| compound | case | theory | remark | equilibrium defect charge state across the full band gap of InAs [e] |
|---|---|---|---|---|
| interstitial H close to the interface of Al2O3 on the In-terminated (001) surface of InAs | 0.9 Å into the amorphous Al2O3 from interface 2, the lower cation-terminated (001) face of InAs against Al2O3, bonded to 1 O at charge +1, bonded to 1 Al at charge -1 | HISS | one site in one model; shallow levels aren't counted; includes a wider rearrangement of the stack | 1 |
| interstitial H close to the interface of HfO2 on the In-terminated (001) surface of InAs | 0.8 Å into the amorphous HfO2 from interface 1, the upper cation-terminated (001) face of InAs against HfO2, bonded to 1 O at charge +1, bonded to 1 Hf + 1 In at charge -1 | HISS | one site in one model; shallow levels aren't counted | 1 |